Computed values

Within r2SCAN+SOC, Pt_Au (next to 6 Au and 6 Cu) in Au₇Cu₂ (P3̄1m) (substituted fraction x = 1/21) (remark: doubtful: it includes the strain energy of another functional's geometry) is found to have a substitution energy of -0.2 eV.

Au4In4Te7Se (Cm) was studied in hybrid DFT (HSE06), where its energy of mixing from AuInTe2 and AuInSe2 in the I-42m structure equals 2.982 meV/atom.

CdO₃SnZn (P2₁/m) was studied in rVV10, where its theoretical widest gap near the Fermi level equals 0.384 eV and its theoretical gap between filled and empty levels equals 0.384 eV.

CCrNNb (P4/mmm) was studied in DFT (r2SCAN), where its density of states within about 0.4 eV of the Fermi level equals 0.326 states/eV per atom and its largest spin moment on one atom equals 2.796 μB.